First-principles data

diamond cubic Si (Fd-3m), interstitial Mg, charge +1, spin 1/2, about Td symmetry, nucleus: Si with 4 Si at 2.34 to 2.35 Å, 4.84 Å from the atom with the most spin, mean of 4 alike by HSE06 (remark: probably depends on the cell's size; sensitive to the k-mesh; the isotropic part lacks core polarization) -> isotropic ²⁹Si hyperfine coupling a -62.5 MHz, axial ²⁹Si hyperfine coupling b (A∥ = a + 2b) -2.16 MHz
4H-SiC (P6₃mc), Ga substituting for Si next to vanadium substituting for Si, 4H polytype, charge -1, spin 1/2, on the hexagonal site of Si and the quasi-cubic site of Si, about Cs symmetry, nucleus: Si with 4 C at 1.85 to 1.90 Å, 3.11 Å from the atom with the most spin, mean of 2 alike by PBEsol on HSE06 geometries (remark: the isotropic part lacks core polarization) -> isotropic ²⁹Si hyperfine coupling a -31.2 MHz, axial ²⁹Si hyperfine coupling b (A∥ = a + 2b) -1.95 MHz